DFT results

- Be24C9N4 in P-3m1: r2SCAN mass density 2.50 g/cm³, energy relative to the most stable decomposition products 65 meV atom⁻¹, energy of cohesion 5.29 eV atom⁻¹, density of states at the Fermi energy 0.03 per eV per atom
- Cs15KLi16Co7O28(CO4) in P1: r2SCAN+U maximum local moment m_max 2.96 Bohr magnetons, magnetisation μ0M 0.05 T, energy by which FM order is favored over the best competing order -5 meV per magnetic atom
- Li4Zn27TeO32 in P-4: r2SCAN average volume per atom 11.8 Å³ per atom
- Ni4O3 in P2/m: r2SCAN maximum local moment m_max 1.56 Bohr magnetons, magnetisation μ0M 0.00 T, magnitude of the spin polarisation of the Fermi-level density of states 0.00 %, energy by which FM order is favored over the best competing order -96 meV per magnetic atom